{"compound": "Al2La", "space_group": "Fd-3m, cubic", "system": "vacancies created by randomly removing La atoms, 5.9 per 100 lattice sites, or 18% of the La sites, atoms at rest, averaged over directions", "method": "r²SCAN + Kubo-Greenwood on PBEsol geometries", "ρ0 [μΩ-cm]": 101, "residual electrical resistivity normalized by defect concentration [μΩ cm per % of sites]": 17}
{"compound": "isolated Co adatom at the A step of stepped Pd(111) (square microfacet)", "method": "transition-state theory on PBEsol", "remark": "the same calculation in r2SCAN+rVV10 missed its lab check on barriers; the adatom is metastable, as it's lower once it enters or rearranges the surface", "hop frequency per pathway for crossing the descending step at 25 °C [s⁻¹]": 53, "hop frequency per pathway for crossing the descending step at 100 °C [s⁻¹]": 7700, "hop frequency per pathway for crossing the descending step at 250 °C [s⁻¹]": 2.3e+06, "hop frequency per pathway for crossing the descending step at 400 °C [s⁻¹]": 5.3e+07}
{"compound": "Ge_3≡Ge• with added OH near the interface of HfO2 on Ge(001)", "system": "0.6 Å into the Ge from interface 2, the lower (001) face of Ge against HfO2", "method": "r2SCAN meta-GGA", "remark": "one site in one model; the passivant also bonds to other atoms; its depth differs with its charge; this method missed its lab check", "length of the O-H bond, charge 0 [Å]": 0.977, "harmonic-approximation O-H stretch wavenumber ν̃ at q = 0 [cm⁻¹]": 3544, "anharmonic ν(O-H), q = 0 [cm⁻¹]": 3337, "harmonic O–deuterium stretch wavenumber, q = 0 [cm⁻¹]": 2580, "anharmonic O-D LVM wavenumber, q = 0 [cm⁻¹]": 2470}
{"compound": "In-Zn-O in the amorphous phase (In:Zn at. ratio 5:1)", "system": "Zn atom (bonded to 3 O and 1 H; to 4 O without the defect; 1.85 Å from the defect) at an O vacancy holding one H (charge +1; as H on metal; the missing O was bonded to 1 In and 2 Zn; nearest metals Zn at 1.8 Å, Zn at 1.9 Å, In at 2.0 Å, In at 3.2 Å and In at 3.7 Å)", "method": "HSE06 on r²SCAN geometries", "remark": "such values missed their lab check; a learned potential made the glass", "C_Q (e²qQ/h) of ⁶⁷Zn [MHz]": 31.9}
{"compound": "interstitial H in amorphous In-Hf-O with an In/Hf atomic ratio of 5/1", "system": "155-atom sample no. 4", "method": "HSE06 (relaxed in HSE06) + transition-state theory with r²SCAN prefactors", "remark": "a learned potential made the glass; the activation energy is too high, to judge by measurements on In-Ga-Zn oxides", "log10 defect diffusivity (cm²/s), 100 °C, EF at conduction band minimum, trapping at q = -1": -18.6, "log10 defect diffusivity (cm²/s), 200 °C, EF at conduction band minimum, trapping at q = -1": -14.9, "log10 defect diffusivity (cm²/s), 300 °C, EF at conduction band minimum, trapping at q = -1": -12.5, "log10 defect diffusivity (cm²/s), 400 °C, EF at conduction band minimum, trapping at q = -1": -10.8}
{"compound": "Cu", "space_group": "Fm-3m", "system": "Mn-S pair (Mn on Cu's site and S on Cu's site), 108-site supercell, 4.43 Å apart, on lattice sites 4.37 Å apart, sharing 2 host neighbours", "method": "r2SCAN meta-GGA", "relaxation volume change ΔV_rel on pairing [Å^3]": -0.2, "largest shift in position of any host atom [Å]": 0.05, "Mn Bader charge [e]": 0.72, "shortest Mn-Cu interatomic distance [Å]": 2.55, "off-centre shift of manganese relative to its lattice site [Å]": 0.01, "S Bader charge [e]": -0.75}
{"compound": "elementary step SiH3Cl* → SiH2Cl* + H* on the Si termination of Mo3Si(110) at 7.4 nm⁻² Br precoverage", "system": "1.35 nm² cell", "method": "RPBE//rev-vdW-DF2", "remark": "the layer rearranges into a higher form than its reference, and a lower one may exist; it binds differently on the clean surface", "transition-state energy relative to that on the clean surface, both referenced to the gas phase [eV]": 2.69}
{"compound": "the reaction SiH3N(CH3)2* → N(CH3)2* + SiH3* on Si-terminated tetragonal MoSi2(112) precovered with 8.1 CO per nm²", "system": "1.24 nm² cell", "method": "rev-vdW-DF2", "remark": "the layer has a lower arrangement that the search missed; the surface itself rearranges; counts from the reactant's rearranged layer; the top may be too high, as its layer is in a higher form than the reactant's; may include a further rebuilding of the surface", "transition-state N–Si bond length for the bond being broken [Å]": 2.42, "abs(ν_imag) at the TS, rigid slab [cm⁻¹]": 202, "q_ads(TS), net Bader charge [e]": -0.28, "ZPE difference between transition state and initial state [eV]": 0.00}